Computed values

Crystal, Case, Functional, Remark, Arrhenius activation energy for molecular desorption (250 °C) [eV], Base-10 logarithm of the Arrhenius A factor for non-dissociative desorption in s⁻¹ at 250 °C, log10 k_des (k_des in s⁻¹) for desorption of the intact molecule at 150 °C, log10 k_des (k_des in s⁻¹) for desorption of the intact molecule at 250 °C, log10 k_des (k_des in s⁻¹) for desorption of the intact molecule at 350 °C
amorphous SiO2 with 4.1×10¹⁴ OH/cm², "HfCl4 adsorbed on a full inhibitor layer of 1,3-dimethylimidazol-2-ylidene (bound by IMe + H* → C5H9N2*; 0.7 per nm²), 1.45 nm² supercell", transition-state theory on r²SCAN+rVV10, not checked against measurements; one patch of a glass that a learned potential made; the slab has a lower form; with estimated vibrations, 2.38, 18.0, -10.4, -4.9, -1.3